- hexagonal molybdenum ditelluride, substitutional bromine on the tellurium site (Br_{Te}): r²SCAN+rVV10 Q_Bader(Br), q = +1 -0.48 e, Q_Bader(Br), q = 0 -0.52 e
- Ge4Se3S [P-1], Br on S's site, an ordered alloy: r²SCAN+rVV10 Q_Bader(Br), q = +1 -0.51 e